## marinite Li2CoS2O8
PBE+U results
E_f: -2.06 eV atom⁻¹

## MoZrNbN2 (space group R3m)
DFT (PBEsol) results
E_f: -1.14 eV atom⁻¹

## Mo2WN (space group P63/mmc)
DFT (PBEsol) results
E_f: -0.08 eV atom⁻¹

## Cs2PdF3Br (space group Amm2)
DFT (PBEsol) results
E_f: -1.96 eV atom⁻¹